Computed values

Formula; Space group; Functional; Remark; ω_max(Γ) [cm⁻¹]
orthorhombic InGa2Al3Sb6; Pmm2, #25; DFT (PBEsol); without LO-TO splitting; 322